compound; space group; system; theory; remark; result
the gas-phase dissociative ionization e⁻ + Cr(CO)5(N2) → Cr(CO)4(N2) + CO⁺ + 2 e⁻; -; -; PBE0-D3(BJ)//ωB97X-D3(BJ); -; reaction threshold energy from thermochemistry at 0 K 15.74 eV
TiN/o-Hf0.5Zr0.5O2/TiN stack in short circuit ((001)-oriented Pca2_1 film, Ti-terminated (111) electrodes); -; 8 cation planes thick, ordered alloy, rock-salt TiN strained to fit the film, single domain, polarization counted from cubic fluorite, with Ga in place of all the outermost cations and 1/2 O removed for each outermost cation at its top interface; RPBE on r2SCAN+rVV10 geometries; "not checked against measurements; an interface reacted; such voltages were far off in lab checks, mostly with the wrong sign"; built-in voltage Vbi (top minus bottom electron barrier, D = 0) 1.30 V
an intermediate of the gas-phase ligand exchange Mo(CH2CHCH2)Cp(CO)2 + SiH3N(CH3)2 → Mo(N(CH3)2)Cp(CO)2 + SiH3CH2CHCH2; -; singlet, with both the old and the new bonds, off the path; PW6B95-D3(BJ)//ωB97X-D3(BJ); not checked against measurements; relative enthalpy ΔH at 298 K (isolated reactants taken as zero) 126.2 kJ mol⁻¹
amorphous Ta40W35Si25 with one W atom replaced by Si; -; mean value over the sites sampled; PBEsol on r2SCAN geometries; "not checked against measurements; a learned potential made the glass; only 2 sites gave a value"; substitutional formation energy referenced to bulk Si and bulk W -0.38 eV
a single Re adatom on Au(111); -; -; GGA-PBEsol; the same calculation in r2SCAN+rVV10 missed its lab check on barriers; "lowest hopping diffusion barrier 0.108 eV; Ea (exchange mechanism, adatom with surface atom) 0.480 eV"
alpha-quartz SiO2; P3221; N on O's site next to interstitial Na, charge +1, spin 1/2, about C1 symmetry, nucleus: Si with 3 O at 1.60 to 1.61 Å and 1 N at 1.73 Å, 1.73 Å from the atom with the most spin; r2SCAN on HSE06 geometries; -; N↑ − N↓ in the atom's Voronoi cell 0.001 electrons
amorphous gallium zinc oxide with an atomic Ga:Zn ratio of 1:2; -; Zn atom (bonded to 4 O at 1.92 to 2.02 Å), defect-free, melt-quenched sample 6; LAK on r2SCAN geometries; "such values missed their lab check; a learned potential made the glass"; C_Q(⁶⁷Zn) 18.0 MHz
SiH4* → SiH3* + H* on F-precovered, Si-terminated tetragonal MoSi2(112) (9.7 F/nm²); -; cell cross-section 1.24 nm^2; RPBE//rev-vdW-DF2; "not checked against measurements; the surface itself rearranges; may include a further rebuilding of the surface"; reaction energy relative to isolated adsorbed species, without coadsorbate interactions 0.15 eV
glassy HfAl2O5; -; reaction Al-O + HCl → Al-Cl + H-O of one molecule with one Al-O bond, at one 1.8 Å bond selected for low transition-state and product energies, attacked Al coordinated by 4 O, leaving O by 3 Al, Al–O–Al angles of 120° and 131° to the breaking bond; PBE0-D3(BJ) on r2SCAN+rVV10 geometries; a learned potential made the glass; calculated zone-center band gap of the bare supercell before adding the molecule 6.58 eV
hydroxylated α-Al2O3(0001), with 15.3 bridging OH per nm²; -; band of the O-H stretch of hydrogen-bonded OH bonded to two Al (2 modes per cell) at the reacting site before the step O-H* + RuCp2 → O-Ru(C5H5)* + CpH, 1.4 nm² cell; GGA-PBEsol; "not checked against measurements; rough, from few k-points"; total in-plane IR intensity per cell (both components added) 1400 km/mol
4H-carborundum; P6_3mc, No. 186; Cl_C–B_Si, lowest-energy configuration for each charge state; r²SCAN; not checked against measurements; "(2+/+) charge transition level above the VBM 1.69 eV; pressure coefficient of ε(+2/+1) − EV 5 meV/GPa; pressure coefficient of the energy separation from the (+2/+1) level up to the CBM -2 meV/GPa"
InGaZnO4 (indium gallium zinc oxide); P2/m, No. 10; Zn_Ga–Li_Zn, Ga and Zn ordered in rows, charge -1, spin 1/2, about C1 symmetry, nucleus: In with 6 O at 2.14 to 2.25 Å, 3.11 Å from the atom with the most spin; PBEsol on HSE06 geometries; the isotropic part lacks core polarization; "isotropic hyperfine coupling constant a_iso for ¹¹⁵In -18.8 MHz; axial component of the ¹¹⁵In hyperfine tensor, (A∥ − a_iso)/2 -0.23 MHz"